Calculated properties

HSE run on Zn17V6O32 in P-1 finished: calculated bandgap energy = 2.99 eV
DD-r2SCANH with spin-orbit coupling run on CsGaI4 in I222 finished: calculated bandgap energy = 4.53 eV
HSE06+D3 run on P4S in Amm2 finished: calculated bandgap energy = 2.01 eV
r²SCAN run on Mg7HgTa4O18 in P3 finished: calculated bandgap energy = 3.16 eV
HSE run on Rb2PtCl4F2 in I4/mmm finished: calculated bandgap energy = 3.22 eV
r²SCAN run on HfRh2Zn in Fm-3m finished: calculated bandgap energy = 0.00 eV
HSE run on Sn(SeO3)2 in P21/c finished: calculated bandgap energy = 4.95 eV
GGA-PBE run on ZrRu3C in Pm-3m finished: calculated bandgap energy = 0.00 eV
HSE run on Cs2Hg3I8 in Cm finished: calculated bandgap energy = 2.64 eV
HSE run on Ag3TeI in Pmm2 finished: calculated bandgap energy = 1.04 eV
HSE run on LiInSnTe4 in I-4 finished: calculated bandgap energy = 1.06 eV
r2SCAN+rVV10 run on LuHg2 in P6/mmm finished: calculated bandgap energy = 0.00 eV
r²SCAN run on TbCuTe2 in P3m1 (remark: 4f levels left out) finished: calculated bandgap energy = 0.78 eV
r2SCAN+rVV10 run on BPO4 in P21/c finished: calculated bandgap energy = 7.30 eV
r²SCAN run on BaMg2(AsO4)2 in R-3 finished: calculated bandgap energy = 4.58 eV
HSE run on Li2HgSiTe4 in I-42m finished: calculated bandgap energy = 1.57 eV